Calculated properties

According to HSE06-D3(BJ)//r²SCAN+rVV10 with a ωB97M-V cluster correction, the etch step (*O)2SiF2 + ClF3(g) → (*O)SiF3 + *OClF2 (ClF3 breaking the Si-O back bond; once the site has reacted with 1 HF) on amorphous SiO$_{2}$ with a surface OH density of 4.1 nm⁻² (reacting Si: initial d(Si-F) = 1.57, 1.58 Å, d(Si-O) = 1.60, 1.61 Å, 1.61 Å bond broken, 1.45 nm² supercell) (remark: r2SCAN+rVV10 missed its lab check on barriers; a higher saddle may lie on the way; a lower path may exist; one patch of a glass that a learned potential made; one site of one small amorphous model; the surface is metastable, as it has a lower form) has an intrinsic activation barrier (referenced to the adsorbed reactants) of 0.55 eV, a barrier height relative to the separated reactants of 0.12 eV, a reverse barrier of 0.62 eV and an overall reaction barrier, taken as the greatest climb from any state to one after it of 0.55 eV.

At the HSE06-D3(BJ)//r²SCAN+rVV10 level, the reaction N-Ta(NMe2)4* + NH3 + NH3 → N-Ta(NH2)(NMe2)3* + HNMe2 + NH3 (co-reactant's ligand exchange; following N-H* + Ta(NMe2)5 → N-Ta(NMe2)4* + HNMe2; the grafted Ta is bonded to one NH of the surface) on β-Si$_{3}$N$_{4}$(0001) terminated with 6.0 NH$_{2}$ and 6.0 NH groups per nm² (1.50 nm² supercell) (remark: r2SCAN+rVV10 missed its lab check on barriers) shows a transition-state energy above the adsorbed reactants of 0.99 eV, an E$_{TS}$ relative to the separated reactants of 0.55 eV, a backward barrier, taken as the largest minimum-to-saddle rise of 1.29 eV and an overall barrier for reaction and desorption, taken as the largest uphill energy difference from any earlier to any later state of 0.99 eV.